Calculations on NaMnF3 [Pm-3m] with MACE-MPA-0 (machine-learned potential) (remark: not the ground state) yield a K0 of 62 GPa.

Measurements on Sn3N4 (γ, spinel, Fd-3m) find a bulk modulus of 149 GPa (equation of state). Calculations on Sn3N4 (tritin tetranitride) [#220] with DFT (r2SCAN) yield a K0 of 92 GPa.

With PET-MAD-S 1.6 (machine-learned potential), we obtain for TiMoSi2 [#26] a K0 of 181 GPa.

Calculations on Sr2PdWO6 [#225] with PET-OMat-S (machine-learned potential) yield a K0 of 127 GPa.

With GFN1-xTB (tight binding), we obtain for TaW7 [#10] a K0 of 312 GPa.

With MACE-MPA-0 (machine-learned potential), we obtain for MoFe6Co [#187] a K0 of 81 GPa.

Calculations on Cs2FeS2 [#72] with PET-OMat-S (machine-learned potential) yield a K0 of 17 GPa.

With DFT (r2SCAN), we obtain for L12 Ni3Fe [#221] a K0 of 210 GPa.

In the lab, PbSe (Fm-3m) shows a bulk modulus of 54 GPa (cubic, from elastic constants). With DFT-PBEsol, we obtain for rock-salt PbSe [Fm-3m] a K0 of 54 GPa.

Calculations on YSi2TaO8 [#119] with DFT-PBE yield a K0 of 200 GPa.

With DFT-PBEsol, we obtain for AlTaO4 (aluminum orthotantalate) [#141] a K0 of 257 GPa.

With DFT-PBE, we obtain for AuCu3-type ScGa3 a K0 of 73 GPa.